Calculated properties

bare rutile TiO2(110), ligand transfer O* + CCl4 → O-CCl3* + Cl*, which hands Cl to a top Ti atom (originally bonded to 5 O), 1.15 nm² cell
functional: r2SCAN+rVV10
remark: sensitive to the slab's thickness
zero-point energy change upon adsorption prior to reaction: 0.02 eV

Si(100)-(2×1) slab fully Cl-capped at the dimers, one Cl per dimer atom, etch step (*Si)2(*SiCl)SiCl + H(g) → (*Si)2SiHCl + *SiCl• (H• breaking the Si-Si dimer bond), lateral cell area of 1.18 nm²
functional: r2SCAN+rVV10
zero-point energy change upon adsorption prior to reaction: 0.03 eV
zero-point energy correction to the reaction energy, from separated reactants to product: 0.20 eV

dimerized Si0.5Ge0.5(100)-2×1 with one H adsorbed at each end of every dimer, reaction Si-H* + Ti(OiPr)4 → Si-Ti(OiPr)3* + iPrOH (ligand exchange on a hydrogen-ended surface), 1.22 nm² slab cell
functional: r2SCAN+rVV10
remark: one random arrangement of the alloy
ZPE shift of the initial-state adsorption energy (before reaction): 0.00 eV
change in zero-point energy from the separated reactants to the separated products: 0.09 eV

hydroxylated hexagonal La2O3(0001) at a coverage of 10.0 OH per nm², reaction O-H* + HfCl4 → O-HfCl3* + HCl (first ligand exchange), 1.20 nm² slab cell
functional: r2SCAN+rVV10
remark: other bonds change too
ZPE shift of the initial-state adsorption energy (before reaction): 0.06 eV
change in zero-point energy from the separated reactants to the separated products: -0.08 eV

uncovered Mo(110) surface, reaction TiCl4 → TiCl3* + Cl* (dissociative adsorption), 1.12 nm² slab cell
functional: r2SCAN+rVV10
ZPE shift of the initial-state adsorption energy (before reaction): 0.00 eV

hydroxylated monoclinic HfO2(-111), with 2.3 terminal OH and 2.3 bridging OH per nm², reaction O-H* + SiPh(OMe)3 → O-SiPh(OMe)2* + MeOH (first ligand exchange), 1.31 nm² cell
functional: r2SCAN+rVV10
ZPE shift of the initial-state adsorption energy (before reaction): 0.01 eV
change in zero-point energy from the separated reactants to the separated products: -0.02 eV

Cl-Ge(100) surface (2×1, 1 Cl on each dimer atom), etch step (*Ge)2(*GeCl)GeCl + NH3(g) → (*Ge)2(*GeCl)Ge(NH2) + HCl(g) (NH3 replacing Cl), periodic slab with a lateral area of 1.28 nm²
functional: r2SCAN+rVV10
zero-point energy term in the adsorption energy of the pre-reaction complex: 0.13 eV
ZPE(separated products) − ZPE(separated reactants): -0.09 eV

clean GaN (10-10), reaction SiH4(g) → SiH3* + H* (dissociative adsorption; SiH3 goes to the N atom and H to the Ga atom) at two top atoms that surface each other across a trough (bare Ga and bare N), 1.32 nm² slab cell
functional: r2SCAN+rVV10
ZPE shift of the initial-state adsorption energy (before reaction): 0.05 eV
zero-point energy correction to the reaction energy from the separated reactants to the product: 0.05 eV

fluorinated β-Ga2O3(010) with 11.6×10¹⁴ F/cm², ligand transfer F* + SiBr4 → Br* + SiFBr3, which hands Br to a top Ga atom (originally bonded to 3 F and 2 O), lateral cell area of 1.37 nm²
functional: r2SCAN+rVV10
remark: the surface is metastable, as it has a lower form
zero-point energy change upon adsorption prior to reaction: 0.02 eV
ΔE_ZPE for the reaction, from isolated reactants to isolated products: 0.01 eV

AlN(10-10), with one NH2 on each top Al and one H on each top N, reaction N-AlMe(OiPr)* + N → N-AlMe(OCMe2)* + NH (hydrogen abstraction by a radical; following N-H* + AlMe2(OiPr) → N-AlMe(OiPr)* + CH4; the grafted Al is bonded to one N and one NH2 of the surface), 0.93 nm² cell
functional: r2SCAN+rVV10
remark: no other adsorption site was searched
ZPE(adsorbed pre-reaction complex) − ZPE(separated reactants): 0.01 eV

bare GaAs (001) slab with a c(4×4)β surface reconstruction, reaction Zn(CH3)2(g) → ZnCH3* + CH3* (dissociative adsorption) at the two atoms of one dimer (bare As and bare As), central member of a block of dimers, supercell area 1.28 nm²
functional: r2SCAN+rVV10
ZPE shift of the initial-state adsorption energy (before reaction): 0.03 eV

amorphous InGaZnO4 with 6.9 OH per nm², reaction O-H* + BCl3 → O-BCl2* + HCl (first ligand exchange), 1.16 nm² cell
functional: r2SCAN+rVV10
remark: includes a rearrangement of the surface; one patch of a glass that a learned potential made; other bonds change too
ZPE(adsorbed pre-reaction complex) − ZPE(separated reactants): 0.02 eV

a-SiO2 with 4.1 Si-CH3 groups/nm², etch step (*O)3Si(CH3) + HCl(g) → (*O)2SiCl(CH3) + *OH (HCl breaking the Si-O back bond), Si site, reactant r(Si-O) = 1.62, 1.64, 1.67 Å and r(Si-C) = 1.85 Å, rupture of the 1.62 Å bond, A_cell = 1.45 nm²
functional: r2SCAN+rVV10
remark: one patch of a glass that a learned potential made; one site of one small amorphous model
zero-point energy term in the adsorption energy of the pre-reaction complex: 0.05 eV